Simulation summary

[PBEsol+D3] cubic K₂CaZnF₆ (Fm3̄m): conduction-band effective mass = 0.53 m_e